Computed values

With r²SCAN, we obtain for La2CoNi3Ge4 (lanthanum cobalt nickel germanide) (P-4m2) a bulk modulus of 116 GPa. With r²SCAN, we obtain for Sc3MgO (scandium magnesium oxide) (Pm-3m) a bulk modulus of 90 GPa.